| Compound | Case | Theory | Si-Sb distance (bond to the leaving group) [Å] | Magnitude of the imaginary frequency [cm-1] |
|---|---|---|---|---|
| the second transition state in the aqueous cleavage of the Si-Sb bond of Si(OH)3-SbH2 (a cluster model of antimony-doped silicon) by OH⁻ | 3 further explicit waters, etchant at 1 mol/L, associative path; at this point: Si-Sb breaks | B3LYP-D4/C-PCM | 3.124 | 105 |